[r²SCAN] Ga5Bi2AsSb2 (space group I-4m2, No. 119): E_form = -0.16 eV per atom
[r²SCAN] K2CP2 (space group C2/m, No. 12): E_form = -0.28 eV per atom
[HSE] In2Al4As5P (space group P3m1, No. 156): E_form = -0.52 eV per atom
[r²SCAN] PrNiSi (space group P4/nmm): E_form = -0.80 eV per atom
[r²SCAN] ZrPd6Bi (space group P4/mmm, No. 123): E_form = -0.54 eV per atom
[MS0] TiNbF6 (space group Fm-3m, No. 225) (remark: doubtful): E_form = -3.09 eV per atom
[r²SCAN] Zn2AlNS2 (space group Cmc21): E_form = -1.03 eV per atom
[RPA@r²SCAN] CoCrF6 (space group R-3, No. 148): E_form = -2.42 eV per atom
[HSE] Fe3Pt2PdNi6 (space group Pmm2, No. 25) (remark: doubtful: it includes the strain energy of another functional's geometry): E_form = -0.34 eV per atom
[DFT-LDA] Hg3Zn3Se5Te (space group P3m1, No. 156): E_form = -0.32 eV per atom
[r²SCAN+rVV10] PtNi8CuSn2 (space group P3m1): E_form = -0.01 eV per atom
[r²SCAN-L] FeGaSi2 (space group Cmcm) (remark: doubtful: it includes the strain energy of another functional's geometry): E_form = -0.06 eV per atom
[r²SCAN] ScTi2VO6 (space group R3, No. 146), R3 ordering, 62% unlike pairs: E_form = -3.24 eV per atom
[r²SCAN+D3(BJ)] Bi3SbSe2Te4 (space group Pm, No. 6): E_form = -0.31 eV per atom
[HSE] FeIrMnGa (space group F-43m, No. 216): E_form = -0.35 eV per atom
[DFT-LDA] Mg2CuAlSe4 (space group I-42m, No. 121): E_form = -0.91 eV per atom